Crystal; System; Theory; Remark; PKa at 25 °C
the aqueous equilibrium [Y(C6H5O7)(H2O)5] ⇌ [Y(C6H4O7)(H2O)5]⁻ + H⁺; ligand, in any protonation state: citrate; PBE0-D3(BJ)/SMD//B3LYP-D4 with no outer waters and a literature proton hydration energy; "the same calculation in ωB97M-V/SMD missed its lab check; the method's mean absolute error on like measurements is 4.1 log units"; 15.0